| Compound | Space group | Case | Functional | Remark | Result |
|---|---|---|---|---|---|
| TiRhCoAl | P4mm | - | MACE-MPA-0 (machine-learned potential) | - | wavenumber of the lowest-lying optical phonon at the Brillouin zone centre (negative if imaginary) 145.3 cm^-1 |
| NbW3S8 | #187 | Sb_{S} (site 3 of 4), 1 out of 24 | r2SCAN | doubtful: it includes the strain energy of another functional's geometry | substitution energy 2.89 eV |